Computed values

We ran PET-MAD-S 1.6 (machine-learned potential) on RuPdZnPb in P4mm (+1.6% biaxial strain in the (001) plane) and found that its elastic strain energy is 5.637 meV per atom and its average in-plane stress (σxx + σyy)/2 (tensile > 0) is 3.486 GPa.
We ran DFT-r2SCAN on Rh3Pb2Te2 in R-3m (remark: without LO-TO splitting) and found that its highest phonon wavenumber at q = 0 (without LO–TO splitting) is 241 cm^-1.
When FePd in P-6m2 is calculated with DFT-PBEsol, the lowest zone-centre optic mode frequency (negative when imaginary) is 125.1 cm^-1.
When Sc3Ga3WO12 in R3 is calculated with DFT-PBE (remark: doubtful), the reciprocal of the direction-averaged inverse hole effective mass is 2.704 m₀.
When HfZrSnS6 in P3m1 (using the HfZrSnSe6 cell parameters) is calculated with PBE+D3(BJ), the nearest-neighbor distance averaged over all atoms is 2.593 Å and the average S-site bond length (3 nearest neighbors) is 2.593 Å.
When Pt2CuAl in P4/mmm (+1.5% [110] uniaxial strain) is calculated with DFT-PBE, the atomic volume is 14.2 Å3/atom.
When Cd4HgS5 in Imm2 (+1% biaxial strain in the (001) plane) is calculated with DFT-PBEsol, the calculated band-gap energy is 0.61 eV.
We ran DFT-PBE on ordered Ge1.5Sn1.5N4 in Pm (uniaxial [001] strain of +2%, laterally clamped) (remark: doubtful) and found that its reciprocal of the direction-averaged inverse hole effective mass is 2.391 m₀.